Calculated properties

## In-Zn-O in the amorphous phase (In:Zn at. ratio 5:1), O atom (bonded to 2 In and 2 Zn; 3.61 Å from the defect) at an O vacancy (charge +2; the missing O was bonded to 2 In and 1 Zn; nearest metals Zn at 2.3 Å, In at 2.5 Å, In at 2.9 Å, Zn at 3.2 Å and In at 3.2 Å)
LAK on r2SCAN geometries results
remark: such values missed their lab check; a learned potential made the glass
quadrupole coupling C_Q of ¹⁷O: 1.88 MHz

## Ga-Zn-O in the amorphous phase (Ga:Zn at. ratio 2:1), O atom (neighbours Ga at 1.85 Å (which has 4 O), Ga at 1.93 Å (3 O), Zn at 2.08 Å (4 O); 3.7 Å from the defect) at an O vacancy holding one H (charge -1; as H on metal; the missing O was bonded to 2 Ga and 1 Zn; nearest metals Ga at 1.8 Å, Ga at 1.9 Å, Ga at 3.1 Å, Ga at 3.1 Å and Zn at 3.3 Å)
LAK ΔSCF on r2SCAN geometries results
remark: not checked against measurements; a learned potential made the glass; metals trap two of the electrons; without the cell's charged background, about 0.2 eV higher per unit of positive charge
core-level O 1s binding-energy shift (relative to its element's mean in the defect-free film): 0.05 eV